DFT results

With DFT (r2SCAN), we obtain for MoSi (Pm-3m) a width of the transparency window above the lowest plasmon of 0.00 eV, a hyperbolic window width ΔE of 0.00 eV, a chroma in the L*a*b* color space of 16, a CIELAB lightness of 92, a CIE a* of -4 and a b* value of 15.

With DFT (r2SCAN), we obtain for Na2CaTiO4 (I-42m, no. 121) a density of 2.68 g cm⁻³, a signed distance to the hull of all other phases (positive above) of 83 meV/atom and a cohesion energy of 5.25 eV/atom.